crystal	case	functional	remark	potential energy change ΔE_pot from the resting slab and far-off projectile [eV]
GaN(0001) with 0.75 ML Cl (three per four top-layer Ga atoms)	one impact of a neutral 25 eV Xe atom, incident along the normal, on a line that passes 1.42 Å from Cl 1.8 Å above the top and 0.16 Å from Ga 0.1 Å below the top, slab at 0 K, at the moment of the greatest force on the projectile	r²SCAN	not checked against measurements; one trajectory, not a mean	11.08
bare Ge(100), with buckled dimers (p(2×2))	one impact of a neutral 50 eV Ar atom, incident along the normal, on a line that passes 0.78 Å from Ge 3.0 Å below the top and 1.28 Å from Ge 4.4 Å below the top, slab at 0 K, at the moment of the greatest force on the projectile	r2SCAN+rVV10 on r2SCAN geometries	not checked against measurements; one trajectory, not a mean	23.80
free monolayer of h-BN	one impact of a neutral 50 eV Ar atom, incident at 75° from the normal, on a line that passes 1.94 Å from N at the top and 1.56 Å from B at the top, slab at 0 K, at the moment of the greatest force on the projectile	RPBE on r2SCAN geometries	not checked against measurements; one trajectory, not a mean	3.35
initially bare monoclinic HfO2(-111), after adding 10.7 HCl per nm²	one impact of a neutral 25 eV Ar atom, incident along the normal, on a line that passes 1.65 Å from Cl 1.4 Å below the top and 0.67 Å from H 4.0 Å below the top, slab at 0 K, at the moment of the greatest force on the projectile	PBEsol on r2SCAN geometries	not checked against measurements; one trajectory, not a mean	9.01
NH2/NH-bearing β-Si3N4(0001) (6.0 and 6.0 per nm² respectively) after 6.0 exchanges per nm² of NH2 for Cl	one impact of a neutral 25 eV Ar atom, incident along the normal, aimed at a point 0.1 Å from the highest Si atom, on a line that passes 1.00 Å from Cl 1.7 Å above the top and 0.10 Å from Si 0.1 Å below the top, slab at 0 K, at the moment of the greatest force on the projectile	r²SCAN	not checked against measurements; one trajectory, not a mean	9.21
uncovered W(110) substrate	one impact of a neutral 50 eV Ar atom, incident at 30° from the normal, on a line that passes 0.55 Å from W at the top and 0.63 Å from W 2.1 Å below the top, slab at 0 K, at the moment of the greatest force on the projectile	r2SCAN+rVV10 on r2SCAN geometries	not checked against measurements; one trajectory, not a mean	34.54
bare a-InGaZnO4	one impact of a neutral 25 eV Cl atom, incident along the normal, on a line that passes 0.86 Å from O 2.0 Å below the top and 1.02 Å from Zn 2.0 Å below the top, slab at 0 K, at the moment of the greatest force on the projectile	r²SCAN	not checked against measurements; one trajectory, not a mean; a learned potential made the glass	12.25
Si(110), with one H on each top Si atom	one impact of a neutral 25 eV Ar atom, incident along the normal, aimed at a point 0.1 Å from the highest Si atom, on a line that passes 0.91 Å from H 1.2 Å above the top and 0.10 Å from Si at the top, slab at 0 K, at the moment of the greatest force on the projectile	PBEsol on r2SCAN geometries	not checked against measurements; one trajectory, not a mean	11.93
p(2×2) buckled-dimer model of the bare Si0.5Ge0.5(100) surface	one impact of a neutral 50 eV Ar atom, incident at 75° from the normal, on a line that passes 1.37 Å from Ge 1.4 Å below the top and 1.78 Å from Si 0.9 Å below the top, slab at 0 K, at the moment of the greatest force on the projectile	r²SCAN	not checked against measurements; one trajectory, not a mean	5.45
bare MgO(100)	one impact of a neutral 15 eV Ar atom, incident along the normal, aimed at a point 0.1 Å from the highest atom, which is O, on a line that passes 0.09 Å from O at the top and 0.10 Å from Mg 2.1 Å below the top, slab at 0 K, at the moment of the greatest force on the projectile	RPBE on r2SCAN geometries	not checked against measurements; one trajectory, not a mean	6.56
uncovered Ru(0001) substrate	one impact of a neutral 25 eV Ar atom, incident along the normal, on a line that passes 0.77 Å from Ru at the top and 1.30 Å from Ru 2.0 Å below the top, slab at 0 K, at the moment of the greatest force on the projectile	r2SCAN+rVV10 on r2SCAN geometries	not checked against measurements; one trajectory, not a mean	15.39